When SnFBr [C2/m] (at 4 GPa) is calculated with mTASK, the calculated smallest direct gap is 3.519 eV.